First-principles data

| formula | space group | theory | result |
|---|---|---|---|
| KTl2CeBr6 | P21/c | r2SCAN+U | sizes of spin moments (with spin-orbit coupling, Ce) 1.00 μB; net spin moment (with spin-orbit coupling) 0.99 μB per formula unit |
| K2CaPbSb2 | Ibam | r2SCAN+rVV10 | energy above hull 45 meV/atom; cohesive energy 2.79 eV/atom; density 4.15 g/cm³; formation energy with spin-orbit coupling -0.652 eV/atom |
| Ti3RhC | Imma | DFT (r2SCAN) | mean Bader charge (Ti) 1.47 e; mean Bader charge (Rh) -2.23 e; mean Bader charge (C) -2.18 e |
| BiAlO3 | Pmc21 | DFT (r2SCAN) | distance to the next valence band 0.41 eV |
| CsTa4S8 | R-3m | r2SCAN+rVV10 | mean Bader charge (Cs) 0.88 e; mean Bader charge (Ta) 1.92 e; mean Bader charge (S) -1.07 e |
| YbMnGe | P-62m | DFT (r2SCAN) | states at the Fermi level 1.06 per eV per atom |
| AgGaTeSe | Cc | r2SCAN+rVV10 | elastic constant (C46) -1.2 GPa |
| Fr2MnTe2 | Ibam | r2SCAN+rVV10 | electrons per atom (filled shells, Mn 3d) 5.4; band centre from the valence band top (filled shells, Mn 3d) -2.59 eV; electrons per atom (filled shells, Te 5s) 1.8; band centre from the valence band top (filled shells, Te 5s) -10.03 eV; electrons per atom (filled shells, Te 5p) 5.2; band centre from the valence band top (filled shells, Te 5p) -1.32 eV |